Computed values

With rev-vdW-DF2, we obtain for a Cl_Se center in WMoSeTe3 in P3m1, trigonal (sublattice concentration 1/4) a substitution energy of 0.6 eV.
With PBE, we obtain for a B_C center (next to 2 Hf and 4 Ta) in hafnium tantalum carbide HfTa3C4 in Pm-3m, cubic (sublattice concentration 1/16) (remark: doubtful) a substitution energy of 0.3 eV.
With WC, we obtain for an As_N center (site 1 of 6) in indium gallium nitride InGa5N6 in P3m1, trigonal (sublattice concentration 1/18) (remark: doubtful: it includes the strain energy of another functional's geometry) a substitution energy of 2.8 eV.
With PET-MAD-S 1.6+D3(BJ) (machine-learned potential), we obtain for Sc substituting for Al (site 2 of 2) in InGa3Al2N6 in Pm (1 in 4) a substitution energy of -0.2 eV.
Calculations on W substituting for Mo (site 1 of 2) in delta-MoN in P63mc (1 in 16) with r2SCAN (remark: doubtful: it includes the strain energy of another functional's geometry) yield a substitution energy of 0.4 eV.
With PET-MAD-S 1.6 (machine-learned potential), we obtain for a Se_P center (4-fold site) in InBP2 in R3m, rhombohedral (sublattice concentration 1/14) a substitution energy of -0.1 eV.
With rSCAN, we obtain for an In_Si center in SiGe2C in P-4m2, tetragonal (sublattice concentration 1/8) (remark: doubtful: it includes the strain energy of another functional's geometry) a substitution energy of 1.8 eV.
Calculations on a Te_S center in galena (PbS) (sublattice concentration 1/16) with PBEsol (remark: doubtful: it includes the strain energy of another functional's geometry) yield a substitution energy of 0.8 eV.
Calculations on Cl substituting for S in Mo2SSe3 in P-6m2 (1 in 6) with SevenNet-l3i5+D3(BJ) (machine-learned potential) yield a substitution energy of 0.3 eV.
With PBEsol, we obtain for C substituting for N (site 4 of 4) in Mg2GeSiN4 in P21 (1 in 16) a substitution energy of 4.1 eV.
With SCAN, we obtain for a Hf_La center in lanthanum boride LaB6 in Pm-3m, cubic (sublattice concentration 1/4) (remark: doubtful: it includes the strain energy of another functional's geometry) a substitution energy of 4.4 eV.
Calculations on vanadium incorporated on the Ti sublattice in hafnium titanium hydride HfTiH4 in R-3m, rhombohedral (sublattice concentration 1/4) with PET-OMat-S (machine-learned potential) yield a substitution energy of 1.0 eV.